Formula	Symmetry	Theory	Remark	HSE06 valence band offset (hole barrier) from InP [eV]
Sc2GeO5(100)	C2/c	band alignment (HSE06, as a correction to r2SCAN)	about 0.8 eV more on a face of like energy	2.09